Computed values

## thallium gallium ditelluride (TlGaTe2) in I4/mcm, No. 140, temperature: 300
Boltzmann equation in r2SCAN results
average relative linewidth ⟨Γ/ω⟩ at 300 K from the r2SCAN phonon Boltzmann equation: 18.22 %

## K3NaMg2Si2O8 in Pca21
Boltzmann equation in r2SCAN+rVV10 results
average relative linewidth ⟨Γ/ω⟩ at 300 K from the r2SCAN phonon Boltzmann equation: 8.50 %

## KNa5V2O2S6 in Pna2_1, No. 33, temperature: 300
Boltzmann equation in r2SCAN results
average relative linewidth ⟨Γ/ω⟩ at 300 K from the r2SCAN phonon Boltzmann equation: 8.83 %

## Sr3Nb4O8Te in P21/m, temperature: 300
Boltzmann equation in r2SCAN results
average relative linewidth ⟨Γ/ω⟩ at 300 K from the r2SCAN phonon Boltzmann equation: 0.86 %
fractional contribution of intermode tunnelling to κph at T = 300 K from the phonon Boltzmann equation in r2SCAN: 3.32 %